Simulation summary

formula, space group, functional, result
RuScZn, Imma, r²SCAN, scandium 3d occupation number per atom 1.9; barycentre of the filled part of the Sc 3d band referenced to the Fermi energy -1.93 eV; ruthenium 4d occupation number per atom 7.6; barycentre of the filled part of the Ru 4d band referenced to the Fermi energy -2.32 eV; zinc 3d occupation number per atom 9.9; barycentre of the filled part of the Zn 3d band referenced to the Fermi energy -7.38 eV
Cr2Ni9Sn, P4/mmm, r²SCAN, tin 5p occupation number per atom 3.0; barycentre of the filled part of the Sn 5p band referenced to the Fermi energy -4.70 eV
C15H13NO7S, P-1, r2SCAN+rVV10, nitrogen 2p occupation number per atom 1.9; band center ε_2p − E_VBM of occupied N states -7.76 eV; sulfur 3p occupation number per atom 1.5; band center ε_3p − E_VBM of occupied S states -7.10 eV
Cu2S5Sr2U, C2/m, r²SCAN, copper 3d occupation number per atom 9.7; band center ε_3d − E_VBM of occupied Cu states -2.30 eV; uranium 6d occupation number per atom 2.5; uranium 5f occupation number per atom 3.0; band center ε_5f − E_VBM of occupied U states -0.75 eV; sulfur 3p occupation number per atom 4.9